DFT results

PBEsol predicts that the (11-20) surface of PbS3Sn2 in P-3m1 (6.1 Å film) has a surface energy of 0.56 J/m2.

r2SCAN gives the (10-10) surface of Ga3Ge2Mg3Pt in P-62m (17.5 Å film) a surface energy of 0.82 J/m2.

r2SCAN gives the (110) surface of Y5CuIn4 in P4/mmm (7.4 Å film) a surface energy of 0.97 J/m2.

PET-OMat-S (machine-learned potential) gives the (100) surface of TiCoGe2 in P4/nmm (7.4 Å film) a surface energy of 1.58 J/m2.

PBEsol predicts that the (10-10) surface of B6MoZr2 in P6/mmm (13.9 Å film) has a surface energy of 2.85 J/m2.

PBEsol predicts that the (001) surface of Ag2GeK2S4 in Fddd (20.7 Å film) has a surface energy of 0.21 J/m2.

r2SCAN gives the (11-20) surface of CoFe2Ni3 in P-3m1 (6.2 Å film) a surface energy of 2.34 J/m2.

r²SCAN+rVV10 predicts that the (010) surface of CoHfSi2Zr in C2/m (3.8 Å film) has a surface energy of 2.73 J/m2.

HSE06 gives the (010) surface of wurtz-stannite Ag2S4SiZn (13.8 Å film) a surface energy of 0.19 J/m2.

r2SCAN predicts that the (010) surface of WIrO4 in Cmmm (13.4 Å film) has a surface energy of 1.01 J/m2.

HSE06 predicts that the (111) surface of Mg2NSc6 in Fm-3m (5.2 Å film) (remark: doubtful: it includes the strain energy of another functional's geometry) has a surface energy of 1.25 J/m2.

LDA gives the (010) surface of InAl2As3 in Pmn21 (12.4 Å film) (remark: doubtful: it includes the strain energy of another functional's geometry) a surface energy of 0.68 J/m2.

PET-OMat-S (machine-learned potential) predicts that the (010) surface of O4ScW in Cmmm (13.9 Å film) has a surface energy of 0.65 J/m2.

r2SCAN gives the (001) surface of La8Al2Ge in C2/m (13.4 Å film) a surface energy of 0.86 J/m2.

PET-OMAD-S (machine-learned potential) predicts that the (10-10) surface of Al3Au2Hf3Ir in P-62m (17.3 Å film) has a surface energy of 1.94 J/m2.

r2SCAN predicts that the (101) surface of BaSr4Zn in P4/mmm (11.6 Å film) has a surface energy of 0.48 J/m2.

PBEsol predicts that the (100) surface of C4HfZr4 in I4/m (11.1 Å film) has a surface energy of 2.41 J/m2.

r2SCAN gives the (10-11) surface of Ir2Pd3 in R-3m (9.4 Å film) a surface energy of 2.21 J/m2.

SOGGA gives the (100) surface of AgBiIn in Immm (4.2 Å film) (remark: doubtful: it includes the strain energy of another functional's geometry) a surface energy of 0.68 J/m2.

SevenNet-l3i5 (machine-learned potential) gives the (11-20) surface of Ga2MgNi2Y in P-3m1 (4.2 Å film) a surface energy of 0.92 J/m2.

SevenNet-l3i5 (machine-learned potential) predicts that the (100) surface of CoNiSi4 in Pmmn (3.8 Å film) has a surface energy of 1.49 J/m2.

rev-vdW-DF2 predicts that the (11-20) surface of HfTiAsP in P-3m1 (5.4 Å film) (remark: doubtful: it includes the strain energy of another functional's geometry) has a surface energy of 1.94 J/m2.

LDA predicts that the (11-20) surface of Cd2S3SeZn2 in R3m (6.0 Å film) (remark: doubtful: it includes the strain energy of another functional's geometry) has a surface energy of 0.63 J/m2.

HSE12 predicts that the (010) surface of Ag5Cu4 in Fmm2 (11.8 Å film) (remark: doubtful: it includes the strain energy of another functional's geometry) has a surface energy of 0.93 J/m2.